Simulation summary

formula & space group & theory & minimum optical mode frequency at Γ from a machine-learning force field (MLFF, imaginary modes negative) [cm⁻¹] & maximum phonon frequency at Γ from a machine-learned interatomic potential (no NAC) [cm⁻¹] & minimum phonon frequency over cell-doubling q-points with a machine-learned interatomic potential (negative values denote imaginary frequencies) [cm⁻¹] & most negative phonon frequency (MLIP, 0 if no imaginary modes) [cm⁻¹] & highest phonon frequency from a machine-learned interatomic potential [cm⁻¹] & average phonon frequency from a machine-learning interatomic potential [cm⁻¹] \\
\hline
Na2BiCuBr6 & R3 & PET-MAD, harmonic (on a structure that the potential relaxed and DFT didn't) & 38 & 194 & 21 & 0 & 199 & 101 \\